First-principles data

Within SevenNet-l3i5 (machine-learned potential), Zr3VN4 (space group Pm-3m) (-0.5% biaxial strain in the (001) plane) is found to have a ΔE vs. the undeformed cell of 1.033 meV per atom and an average of the two in-plane principal stresses (tension taken as positive) of -2.858 GPa.

Within PET-MAD-S 1.6 (machine-learned potential), Al2Cu (space group P-3m1) (+1% uniaxial strain along [1-100]) is found to have a ΔE vs. the undeformed cell of 0.520 meV per atom and a σ_uniaxial (tensile > 0) of 1.145 GPa.

Within PET-OMat-S (machine-learned potential), HfWO5 (space group Pmn21) (-3.6% uniaxial strain along [100], other dimensions held) is found to have a ΔE vs. the undeformed cell of 20.63 meV per atom and a σ_uniaxial (tensile > 0) of -13.01 GPa.

Ag3In4 (space group I4/mmm) (+1.5% biaxial strain in the (001) plane) was studied in PET-OMat-S (machine-learned potential), where its ΔE vs. the undeformed cell equals 1.325 meV per atom and its average of the two in-plane principal stresses (tension taken as positive) equals 0.559 GPa.

Ge5SSe2Te2 (space group Cm) (-3% biaxial strain in the (001) plane) was studied in PBEsol, where its ΔE vs. the undeformed cell equals 9.744 meV per atom and its average of the two in-plane principal stresses (tension taken as positive) equals -1.747 GPa.

HfZr3Au6In6 (space group I-42m) (-2.4% biaxial strain in the (001) plane, other dimensions held) was studied in PET-OMat-S (machine-learned potential), where its ΔE vs. the undeformed cell equals 17.18 meV per atom and its average of the two in-plane principal stresses (tension taken as positive) equals -6.015 GPa.

Janus SnSSe (+2.4% biaxial strain in the (0001) plane, other dimensions held) was studied in PBEsol+D3(BJ), where its ΔE vs. the undeformed cell equals 11.71 meV per atom and its average of the two in-plane principal stresses (tension taken as positive) equals 3.472 GPa.

Within PET-OMat-S (machine-learned potential), CuZnSe2 (space group R3m) (+1% biaxial strain in the (0001) plane) is found to have a ΔE vs. the undeformed cell of 1.391 meV per atom and an average of the two in-plane principal stresses (tension taken as positive) of 0.999 GPa.

magnesium metagermanate (space group R32) (+1.2% biaxial strain in the (0001) plane) was studied in PBEsol, where its ΔE vs. the undeformed cell equals 3.091 meV per atom and its average of the two in-plane principal stresses (tension taken as positive) equals 4.565 GPa.

CuAu-ordered InGaP2 (+0.75% uniaxial strain along [110]) was studied in GFN1-xTB (tight binding), where its ΔE vs. the undeformed cell equals 0.254 meV per atom and its σ_uniaxial (tensile > 0) equals 0.456 GPa.

Zn4S3Se (space group P3m1) (-1% uniaxial strain along [11-20]) was studied in PET-OMat-S (machine-learned potential), where its ΔE vs. the undeformed cell equals 0.561 meV per atom and its σ_uniaxial (tensile > 0) equals -0.867 GPa.

Be3ZnO4 (space group I-42m) (+1.5% biaxial strain in the (001) plane, other dimensions held) was studied in PBEsol, where its ΔE vs. the undeformed cell equals 4.463 meV per atom and its average of the two in-plane principal stresses (tension taken as positive) equals 6.267 GPa.

Within GFN1-xTB (tight binding), Si7Ge (space group P-43m) (+2.4% biaxial strain in the (001) plane) is found to have a ΔE vs. the undeformed cell of 9.782 meV per atom and an average of the two in-plane principal stresses (tension taken as positive) of 2.826 GPa.

Within PBEsol, Mg2ZnO3 (space group P-3m1) (+2% biaxial strain in the (0001) plane, other dimensions held) is found to have a ΔE vs. the undeformed cell of 7.916 meV per atom and an average of the two in-plane principal stresses (tension taken as positive) of 5.693 GPa.

Hf2TiGeO8 (space group P2) (-0.75% uniaxial strain along [001]) was studied in PBEsol, where its ΔE vs. the undeformed cell equals 0.264 meV per atom and its σ_uniaxial (tensile > 0) equals -0.802 GPa.

A freestanding sheet of tin diselenide (+1.2% biaxial strain in its plane) was studied in SevenNet-l3i5 (machine-learned potential), where its ΔE vs. the undeformed cell equals 2.126 meV per atom and its mean in-plane stress (σxx + σyy)/2 (negative in compression) equals 0.625 N/m.